| Crystal | Space group | System | Functional | Remark | Theoretical band gap [eV] | measured |
|---|---|---|---|---|---|---|
| ScGe | Cmcm | (010)-oriented surface, 15.2 Å film | LDA | - | 0.00 | - |
| InPt4Sb | C2/m | (010)-oriented surface, 5.9 Å film | r2SCAN | - | 0.00 | - |
| HfO2 | Pbca | (001)-oriented surface, 15.1 Å film | PBEsol | - | 3.27 | bulk HfO2 (phase not stated): band gap = 5.55 eV |
| CuAl | R-3m | (10-10)-oriented surface, 6.4 Å film | r²SCAN+D3(BJ) | - | 0.00 | bulk CuAl (C2/m): band gap = 0 eV (metallic, no gap) |
| MoWS2Te2 | - | sheet | PBEsol | - | 1.03 | - |
| arsenopyrite (FeAsS) | - | (010)-oriented surface, 11.2 Å film | PBEsol | doubtful: the gap is so narrow that the bands may be crossed or inverted | 0.10 | bulk FeAsS (P21/c): band gap = 0.78 eV |
| α-LiAlO2 | R-3m | (11-20) surface, 7.0 Å film | PBE0@PBE | - | 5.67 | - |
| Zn4TeSe3 | P-43m | - | PBE | - | 0.94 | - |
| GaIn4P3Sb2 | R3m | - | PBE | - | 0.00 | - |
| CdYCsTe3 | Cmcm | - | HSE06@PBE | - | 2.36 | - |
| monoclinic NaOH | P21/m | (010) surface, 5.1 Å film | r²SCAN+D3(BJ) | - | 3.09 | - |
| LiNa2S3 | Amm2 | - | PBEsol | - | 0.40 | - |